Simulation summary

## Mn2PbTl3Cl9 (P-3m1, No. 164)
r2SCAN + SOC results
magnetic anisotropy constant: -0.0036 MJ/m³
magnetic anisotropy energy: -0.0048 meV per magnetic atom

## Ni2Co (C2/m, No. 12)
r2SCAN + SOC results
magnetic anisotropy constant: 0.17 MJ/m³
magnetic anisotropy energy: 0.011 meV per magnetic atom
magnetic anisotropy field: 0.34 T
magnetic hardness parameter: 0.37
bound on the energy product: 238 kJ/m³

## PdMnTi2Sb2 (R3m, No. 160)
r2SCAN + SOC results
magnetic anisotropy constant: -0.023 MJ/m³
magnetic anisotropy energy: -0.016 meV per magnetic atom

## InAu2Ti2 (P4/mbm, No. 127)
r2SCAN + SOC results
magnetic anisotropy constant: 0.71 MJ/m³
magnetic anisotropy energy: 0.20 meV per magnetic atom

## Mn2La3N6 (I4/mmm, No. 139)
r2SCAN + SOC results
magnetic anisotropy constant: 0.37 MJ/m³
magnetic anisotropy energy: 0.17 meV per magnetic atom

## Cu2Rh (P-3m1, No. 164)
r2SCAN + SOC results
magnetic anisotropy constant: -0.71 MJ/m³
magnetic anisotropy energy: -0.17 meV per magnetic atom

## Pt3Pd3Mn2 (Pmmm, No. 47)
r2SCAN + SOC results
magnetic anisotropy constant: 0.82 MJ/m³
magnetic anisotropy energy: 0.30 meV per magnetic atom

## Ni9Cr2Sb (P4/mmm, No. 123)
r2SCAN + SOC results
magnetic anisotropy constant: 0.47 MJ/m³
magnetic anisotropy energy: 0.20 meV per magnetic atom
magnetic anisotropy field: 2.8 T
magnetic hardness parameter: 1.81
bound on the energy product: 36 kJ/m³

## VMnKS3 (Cmcm, No. 63)
r2SCAN + SOC results
magnetic anisotropy constant: 0.034 MJ/m³
magnetic anisotropy energy: 0.014 meV per magnetic atom

## MnPd7Sb2As2 (I4/mmm)
r2SCAN + SOC results
magnetic anisotropy constant: -0.10 MJ/m³
magnetic anisotropy energy: -0.14 meV per magnetic atom

## Ni15Mn4Nb (P4/mmm, No. 123)
r2SCAN + SOC results
magnetic anisotropy constant: -0.059 MJ/m³
magnetic anisotropy energy: -0.0060 meV per magnetic atom

## InNi9La2 (Cmmm, No. 65)
r2SCAN + SOC results
magnetic anisotropy constant: 0.091 MJ/m³
magnetic anisotropy energy: 0.034 meV per magnetic atom

## Ti2Co3Zn (P4/mmm)
r2SCAN + SOC results
magnetic anisotropy constant: -0.20 MJ/m³
magnetic anisotropy energy: -0.031 meV per magnetic atom

## Ag2Ni7Ca3 (R-3m, No. 166)
r2SCAN + SOC results
magnetic anisotropy constant: 0.046 MJ/m³
magnetic anisotropy energy: 0.0076 meV per magnetic atom

## CrIn2Te4 (P-3m1, No. 164)
r2SCAN + SOC results
magnetic anisotropy constant: 0.29 MJ/m³
magnetic anisotropy energy: 0.41 meV per magnetic atom

## NaTl2GdF6 (I4/m)
r2SCAN + SOC results
magnetic anisotropy constant: -0.011 MJ/m³
magnetic anisotropy energy: -0.011 meV per magnetic atom

## AlCo6Ge (P4/mmm, No. 123)
r2SCAN + SOC results
magnetic anisotropy constant: -0.042 MJ/m³
magnetic anisotropy energy: -0.0041 meV per magnetic atom

## AlCo3Y2 (R-3m, No. 166)
r2SCAN + SOC results
magnetic anisotropy constant: -0.45 MJ/m³
magnetic anisotropy energy: -0.094 meV per magnetic atom

## Hf2Co3Ga (P63/mmc)
r2SCAN + SOC results
magnetic anisotropy constant: -2.09 MJ/m³
magnetic anisotropy energy: -0.37 meV per magnetic atom

## ZnCoMn2 (P4mm, No. 99)
r2SCAN + SOC results
magnetic anisotropy constant: -0.83 MJ/m³
magnetic anisotropy energy: -0.090 meV per magnetic atom

## AgFeSe2O8 (C2/m, No. 12)
r2SCAN + SOC results
magnetic anisotropy constant: 0.17 MJ/m³

## ZrTi2Zn9 (R-3m)
r2SCAN + SOC results
magnetic anisotropy constant: -0.050 MJ/m³
magnetic anisotropy energy: -0.028 meV per magnetic atom

## Pt8Fe2V (C2/m, No. 12)
r2SCAN + SOC results
magnetic anisotropy constant: 4.75 MJ/m³
magnetic anisotropy energy: 1.6 meV per magnetic atom
magnetic anisotropy field: 25 T
magnetic hardness parameter: 5.11
bound on the energy product: 45 kJ/m³

## MoCoGa (I4mm)
r2SCAN + SOC results
magnetic anisotropy constant: 0.059 MJ/m³
magnetic anisotropy energy: 0.014 meV per magnetic atom